CdZn2STe2 (C222) by MACE-MPA-0 (machine-learned potential) => lowest optical phonon frequency at Γ (imaginary shown as negative) 27.06 1/cm
Pt7In (Fm-3m) by hybrid DFT (HSE06) => lowest optical phonon frequency at Γ (imaginary shown as negative) 84.23 1/cm